Computed values

Within r2SCAN, of the electrons alone, at long wavelengths, Mg2CdZn2Te5 (C2) is found to have a birefringence of 0.016 and a refractive index of 2.538.
orthorhombic BaY2O4 (Pnma) was studied in hybrid DFT (HSE06), where its largest principal value of the lattice thermal conductivity tensor at 300 K (HSE06) equals 8.14 W/m·K.
tetragonal CdZn3S4 (I-42m) was studied in r2SCAN's harmonic phonons, and in part a learned potential's expansion of a structure that it relaxed and DFT didn't, where its zero-point correction to Eg calculated with r2SCAN phonons equals -117 meV, its band gap renormalization at 300 K relative to the static lattice (r2SCAN phonons) equals -203 meV and its temperature coefficient of the bandgap dE_g/dT around 300 K using r2SCAN phonons equals -0.450 meV/K.
tetragonal NaAlS2 (I-42d) was studied in TASK, where its calculated energy band gap equals 5.8 eV.
The (010) surface of Nd2GaSe (Cmcm) was studied in r2SCAN+rVV10, where its electron work function equals 3.2 eV.
ZnSc6S4 (Cmcm) was studied in DFT (r2SCAN), where its ρ(300 K) for 8 nm × 8 nm wire (r2SCAN, SOC-corrected where applicable) equals 84.4 μΩ cm, its Drude relaxation time at 300 K (r2SCAN, with any spin-orbit correction) equals 9.5 fs, its electrical resistivity due to phonon scattering at 77 K in the Ziman approximation, using r2SCAN with any correction for spin-orbit interaction equals 10.58 μΩ cm, its plasma frequency (r2SCAN, with any SOC correction) equals 2.55 eV, its phonon-limited temperature coefficient of resistivity α (300 K) equals 0.375 % per K and its resistivity anisotropy ρ_max/ρ_min (r2SCAN, with any spin-orbit correction) equals 1.64.
Within r2SCAN+rVV10, orthorhombic Sc3CuSi2 (Pnma) is found to have a bulk modulus B0 of 95 GPa.
Within strained cells' stresses (r2SCAN+rVV10), tetragonal AgCd2GaTe4 (I-42m) (temperature: 900, bands: hse06, carriers: holes, doping: 19) is found to have a longitudinal (P-wave) modulus fed into AMSET of 66 GPa.
triclinic Ag5Au4Sn (P-1) was studied in DFT (r2SCAN), where its V/N equals 18 A^3/atom.
Within G0W0@r2SCAN (with r2SCAN's spin-orbit coupling added), monoclinic Ca4Nb2O9 (P21/c) is found to have a calculated min. direct gap (G0W0, incl. SOC) of 5.59 eV and a smallest vertical gap minus band gap by single-shot GW including spin-orbit effects of 0.02 eV.
Within AMSET without the carriers' screening of phonons (r2SCAN's bands fitted to HSE06's, with spin-orbit coupling), MgBeGe2P4 (I-4) is found to have an AMSET-calculated hole mobility μh at 900 K of 37 cm²/(V s), a peak thermoelectric power factor (PF) for holes calculated with AMSET at 900 K of 52.1 μW/(cm K²), an AMSET thermopower at 900 K for 10¹⁹ cm⁻³ hole doping of 503 μV K⁻¹, a dimensionless figure of merit at 900 K, optimized over hole concentration, for an assumed phonon thermal conductivity of 1.98, an AMSET hole mobility along the second-best axis at 900 K of 37 cm²/(V s) and a Fröhlich scattering rate for holes in the pristine material at 900 K of 64.0 per ps.
Within hybrid DFT (HSE06), monoclinic Sr7Mo4O19 (C2/m) is found to have a calculated energy band gap of 3.5 eV.
Within DFT (r2SCAN), the (100) surface of Ho6Tl2C (Fm-3m) is found to have an E_surf of 1.1 J/m².
tetragonal K2BeSnTe4 (I-42m) was studied in DFT (r2SCAN), where its lattice thermal conductivity κa at 300 K from r2SCAN BTE calculations equals 0.66 W/m·K, its κL along b at 300 K (r2SCAN, phonon BTE) equals 0.66 W/m·K, its lattice thermal conductivity along [001] at 300 K obtained by solving the BTE with r2SCAN force constants equals 2.07 W/m·K, its κ-weighted median phonon MFP (r2SCAN, BTE, 300 K) equals 14.5 nm, its lattice contribution to the thermal conductivity at 300 K (directional average, single isotope per element, r2SCAN + BTE) equals 1.14 W/m·K and its four-phonon contribution to the total scattering rate of heat-carrying phonons at 300 K (BTE, r2SCAN) equals 12.6 %.
Within DFT (r2SCAN), Ca4OF6 (P42/nmc) is found to have a rigidity modulus of 40 GPa and a Young's modulus of 105 GPa.
tetragonal GaVO4 (I-4) was studied in r2SCAN+rVV10, where its calculated energy band gap equals 3.7 eV.